[LAK] PbGe2Si3C6 (space group P31m) (remark: doubtful: it includes the strain energy of another functional's geometry): ΔE_mix vs. P3m1 GeSiC2 and P3m1 PbSiC2 = -7.360 meV/atom